r2SCAN meta-GGA predicts that Li2Ti3VN6 [#12] (remark: the magnetic order is undecided) has a net moment of 0.0 μB/atom.
r2SCAN meta-GGA predicts that Co3MoN4 [#121] has a largest atomic moment of 1.78 μB and a magnetisation of 0.00 T.